Simulation summary

RhBa3C3N3 (space group P6_3/m) by PBEsol => mean atomic volume 21 Å^3/atom
ZnZr2N (space group R-3m), Sn(Zr) center, site fraction 1/14 by r2SCAN-L (remark: doubtful: it includes the strain energy of another functional's geometry) => ΔE_sub 1.8 eV
RhCaSi (space group P4/nmm), (100) surface, 6.1 Å thick film by PET-OMAD-S (machine-learned potential) => surface formation energy 1.2 J m-2
CoNi2Cu2Al5 (space group P4mm), (110) surface, 8.2 Å film by r2SCAN+rVV10 (remark: doubtful) => degree of spin polarisation around EF 1.94 %
discandium trisulfide (space group C2/c), (010) surface, 21.7 Å thick film by HSE06 => VBM depth below vacuum 6.3 eV
InAlSe2 (space group P-1) by PBEsol => hole effective mass (harmonic mean over directions) 0.321 m_e, GH 11.99 GPa, polycrystalline Young's modulus (Hill) 30.44 GPa, Poisson's ratio νH in the Hill approximation 0.269, vL (polycrystal) 2.810 km s⁻¹, S-wave velocity of the polycrystalline material 1.579 km s⁻¹
RuFeIrSi (space group F-43m), (110) surface, 4.2 Å film by r2SCAN => average DOS within approximately ±0.2 eV of the Fermi level 0.698 states/eV per atom, degree of spin polarisation around EF 5.16 %, max. atomic spin moment ms 3.396 μB
YAgAl (space group P-62m) by WC => average DOS within approximately ±0.2 eV of the Fermi level 0.631 states/eV per atom